DFT results

DFT-PBEsol gives hexagonal Bi3CuSe7Si [P63] a calculated Eg of 0.95 eV.